Computed values

Compound & Case & Functional & Remark & Result \\
\hline
Si3N4 (amorphous, 4.3 F and 4.3 NH per nm² of surface) & reaction F* + Hf(OtBu)4 → OtBu* + HfF(OtBu)3 (Hf(OtBu)4 = tetrakis(tert-butoxo)hafnium), 1.16 nm² supercell, gas pressure 10 Pa & transition-state theory on optB88-vdW//r2SCAN+rVV10 & r2SCAN+rVV10 missed its lab check on sticking probabilities; crowded by its periodic images; its edge-sharing tetrahedra may be unusually reactive; one patch of a glass that a learned potential made; the slab has a lower form; with estimated vibrations & decadic logarithm of the rate coefficient in s⁻¹ for reaction out of the adsorbed state at 250 °C -0.7 \\
amorphous HfO2 surface bearing 6.7 OH groups per nm² & reaction HfCl4 → HfCl3* + Cl* at a full inhibitor layer of hexafluoroacetylacetone (enol) (bound by Hhfac + OH* → C5HO2F6* + H2O; 2.5 per nm²), less one molecule per cell,, 1.19 nm² supercell, gas pressure 10 Pa & transition-state theory on r2SCAN+rVV10 & not checked against measurements; one patch of a glass that a learned potential made; the product can fall back, so it assumes a further step that takes 1 s; the reference layer relaxed to a lower form; with estimated vibrations & log10 of the site-normalised net rate (s⁻¹) at 150 °C, parallel reactions not considered 3.3; log10 of the site-normalised net rate (s⁻¹) at 250 °C, parallel reactions not considered 2.7; log10 of the site-normalised net rate (s⁻¹) at 350 °C, parallel reactions not considered 1.8 \\
pristine W(110) & MoOCl4 adsorbed on a full inhibitor layer of butanethiol (bound by BuSH → C4H9S* + ½ H2; 6.1 per nm²), less one molecule per cell,, 1.48 nm² supercell, gas pressure 10 Pa & transition-state theory on rev-vdW-DF2//r2SCAN+rVV10 & not checked against measurements; the reference layer relaxed to a lower form; with estimated vibrations & log10 θ_eq of the intact molecule at 400 °C, neglecting reactions 0.0 \\
clean TiN(100) & reaction C2H2N3* + H2 → triazole + H* at a full inhibitor layer of 1,2,4-triazole (bound by triazole → C2H2N3* + ½ H2; 5.6 per nm²), 1.78 nm² supercell & r2SCAN+rVV10 & this method missed its lab check on layers' densities and losses & reaction energy with the products still adsorbed, referenced to the separated reactants 0.70 eV; ΔE_rxn (separated reactants → separated products) 2.00 eV; energy of desorption of the volatile product 1.30 eV \\